DFT results

Compound & Symmetry & Case & Method & Remark & Result & experiment \\
\hline
ordered Ba0.25Sr0.75O2 & Pmm2, No. 25 & +3.38% [001]/[100] shear strain & HSE06 & - & spectral reflectance at 589 nm 6.038 %; optical constant n at 589 nm 1.652; imaginary refractive index (589 nm) 0.000; optical constant n at 193 nm 1.808; imaginary refractive index (193 nm) 0.166 & - \\
Hf7Si & I4/mmm, No. 139 & - & PBEsol & - & spectral reflectance at 589 nm 57.67 %; optical constant n at 589 nm 2.905; optical constant n at 193 nm 1.194; imaginary refractive index (193 nm) 2.405 & - \\
beta-Fe2PO5 & I4_1/amd, No. 141 & - & PBEsol & not the ground state & spectral reflectance at 589 nm 13.31 %; optical constant n at 589 nm 2.147; imaginary refractive index (589 nm) 0.056; optical constant n at 193 nm 1.625; imaginary refractive index (193 nm) 0.579 & - \\
ordered Sn0.5Si2.5N4 & Pm, No. 6 & +2.25% [010]/[001] shear strain & DD-RSH-CAM & - & spectral reflectance at 589 nm 10.30 %; optical constant n at 589 nm 1.945; imaginary refractive index (589 nm) 0.000; optical constant n at 193 nm 2.342; imaginary refractive index (193 nm) 0.144 & - \\
TaV2Ge2 & P4/mbm, No. 127 & uniaxially strained by +2% along [100], zero transverse strain & PBEsol & - & spectral reflectance at 589 nm 53.87 %; optical constant n at 589 nm 3.277; imaginary refractive index (589 nm) 3.182; optical constant n at 193 nm 2.040; imaginary refractive index (193 nm) 2.684 & - \\
Hf6Bi2P & P-62m, No. 189 & - & LDA & - & spectral reflectance at 589 nm 58.13 %; optical constant n at 589 nm 3.293; imaginary refractive index (589 nm) 3.609; optical constant n at 193 nm 1.932; imaginary refractive index (193 nm) 2.353 & - \\
SrP3 & C2/m, No. 12 & external pressure of 2 GPa & r2SCAN & - & spectral reflectance at 589 nm 33.75 %; optical constant n at 589 nm 3.683; imaginary refractive index (589 nm) 0.554; optical constant n at 193 nm 2.074; imaginary refractive index (193 nm) 2.258 & - \\
V6NiGa & Pm-3, No. 200 & cell parameters taken from Mo6NiGa & r2SCAN & - & spectral reflectance at 589 nm 63.66 %; optical constant n at 589 nm 2.766; imaginary refractive index (589 nm) 4.033; optical constant n at 193 nm 1.262; imaginary refractive index (193 nm) 2.151 & - \\
Ba2AsTaO6 & Fm-3m, No. 225 & - & v2-sregTM & - & spectral reflectance at 589 nm 20.61 %; optical constant n at 589 nm 2.663; imaginary refractive index (589 nm) 0.000; optical constant n at 193 nm 1.752; imaginary refractive index (193 nm) 1.488 & - \\
Au & Fm-3m & +0.75% biaxial strain in the (111) plane & AM05 & - & spectral reflectance at 589 nm 54.34 %; optical constant n at 589 nm 1.341; imaginary refractive index (589 nm) 2.503; optical constant n at 193 nm 1.891; imaginary refractive index (193 nm) 1.474 & unstrained Au (Fm-3m): refractive index 0.19 (at 650 nm, bulk metal) \\
Ti2Zr2O & P4/mmm & +1.6% biaxial strain in the (110) plane, other dimensions held & PBEsol & - & spectral reflectance at 589 nm 61.00 %; optical constant n at 589 nm 3.065; imaginary refractive index (589 nm) 3.862; optical constant n at 193 nm 1.019; imaginary refractive index (193 nm) 1.868 & - \\
Zr4AgC2Bi & P-6m2, No. 187 & - & r2SCAN & - & spectral reflectance at 589 nm 50.26 %; optical constant n at 589 nm 2.458; imaginary refractive index (589 nm) 2.794; optical constant n at 193 nm 1.955; imaginary refractive index (193 nm) 2.031 & - \\
Ta4Mo3 & I4/mmm, No. 139 & uniaxial strain ε = -2% along [100] & r2SCAN & - & spectral reflectance at 589 nm 53.98 %; optical constant n at 589 nm 3.346; imaginary refractive index (589 nm) 3.193; optical constant n at 193 nm 1.230; imaginary refractive index (193 nm) 3.351 & - \\
Hf3InN & Pm-3m, No. 221 & - & PBEsol & - & spectral reflectance at 589 nm 42.48 %; optical constant n at 589 nm 3.901; imaginary refractive index (589 nm) 1.763; optical constant n at 193 nm 1.688; imaginary refractive index (193 nm) 2.050 & - \\
PdPt2AgO6 & Cmmm, No. 65 & +0.8% (001) biaxial strain & r2SCAN & - & spectral reflectance at 589 nm 36.01 %; optical constant n at 589 nm 3.436; imaginary refractive index (589 nm) 1.342; optical constant n at 193 nm 1.553; imaginary refractive index (193 nm) 1.536 & - \\
W2Si & P-31m, No. 162 & - & PBEsol & - & spectral reflectance at 589 nm 51.40 %; optical constant n at 589 nm 4.629; optical constant n at 193 nm 1.459; imaginary refractive index (193 nm) 2.467 & - \\